DFT results

| formula | case | method | bond length N-B [Å] | bond length N-C [Å] | hydrogen-bond length from H to its acceptor (accepted from O) [Å] | height above the adsorbate-free surface's top heavy atom [Å] |
|---|---|---|---|---|---|---|
| silanol-terminated SiO2 (α-cristobalite, (101) face) with 4.9 single ≡Si–OH sites per nm² | N atom (in a molecule with no bond to the surface; bonded to B and 2 C; accepting an H bond from O; one of 3 alike) of intact adsorbed B(NMe2)3, coverage 0.61 per nm² | r2SCAN+rVV10 | 1.45 | 1.46 | 2.07 | 2.4 |